First-principles data

PBEsol+SOC run on KSO4 (P-1), neutral K vacancy, 24-atom cell finished: total magnetization of the cell = 1.001 μB, maximum site-projected spin moment = 0.368 μB, max. abs. orbital moment on a single atom = 0.001 μB
DFT (LDA) run on CaS2O6, Na substitutional on Ca (Na_Ca) in a sheet, 1 in 4 finished: total magnetization of the cell = 1 μB, maximum site-projected spin moment = 0.046 μB
BEEF-vdW run on cotunnite HfO2, Li substitutional on Hf (Li_Hf), 1 in 8 finished: total magnetization of the cell = 2.996 μB, maximum site-projected spin moment = 0.437 μB
r2SCAN+rVV10 run on Li2MnSnSe4 (I-4, no. 82), neutral missing Sn atom (v_Sn), 32-atom cell finished: total magnetization of the cell = 0.001 μB, maximum site-projected spin moment = 4.133 μB
AM05 run on In7GaP7Sb (Cm, no. 8), neutral missing In atom (v_In) (site 5 of 7), 32-atom cell (remark: doubtful: the moment doesn't fit the electron count, so bands are partly filled on this k-mesh) finished: total magnetization of the cell = 1.556 μB, maximum site-projected spin moment = 0.202 μB
DFT-PBEsol run on WNiAl2 (Fm-3m), Mn substituting for Ni, 25% Mn (remark: doubtful) finished: total magnetization of the cell = 3.62 μB
DFT-PBEsol run on Cu2MnZrS4 (Fmm2, no. 42), Cd substitutional on Cu (Cd_Cu), 1 in 8 finished: total magnetization of the cell = 1 μB, maximum site-projected spin moment = 3.902 μB
DFT-r2SCAN run on PdGeS3, Fe substitutional on Pd (Fe_Pd) in a sheet, 1 in 4 (remark: doubtful) finished: total magnetization of the cell = 4 μB, maximum site-projected spin moment = 3.390 μB
DFT (LDA) run on CsBiO2 (C2/c, no. 15), neutral missing Bi atom (v_Bi), 32-atom cell finished: total magnetization of the cell = 1 μB, maximum site-projected spin moment = 0.271 μB
r2SCAN+D3(BJ) run on SrAlVO5 (C2/c, no. 15), neutral missing vanadium atom (Va_V), 32-atom cell finished: total magnetization of the cell = 1 μB, maximum site-projected spin moment = 0.432 μB
DFT-PBEsol run on V2Ni9Ga (P4/mmm, no. 123), Hg substitutional on Ga (Hg_Ga), 1 in 4 (remark: doubtful) finished: total magnetization of the cell = 0.000 μB
LAK run on Sr2AgO2Br (R-3m, no. 166), Hg substitutional on Ag (Hg_Ag), 1 in 4 finished: total magnetization of the cell = 1 μB, maximum site-projected spin moment = 0.267 μB